Computed values

We ran PET-OMat-S (machine-learned potential) on a (001)-oriented tetragonal Al₃Ga₂N₅ surface (space group #139) (film thickness 10.3 Å) and found that its surface energy is 1.34 J/m2.
We ran MACE-MPA-0 (machine-learned potential) on orthorhombic SnMo₂V₃ (space group #65) and found that its bulk modulus is 182 GPa.